DFT results

ωB97X-D3(BJ) predicts that the TS of the protolysis Nb(CH₃)₃Cl₂(g) + HI(g) → Nb(CH₃)₃ClI(g) + HCl(g) (singlet path) has a Nb-Cl distance (breaking bond) of 2.56 Å, a Nb-Cl Mayer bond order (breaking bond) of 0.68, a H-I distance (breaking bond) of 1.83 Å, a H-I Mayer bond order (breaking bond) of 0.53, a Nb-I distance (forming bond) of 2.98 Å and a Nb-I Mayer bond order (forming bond) of 0.61.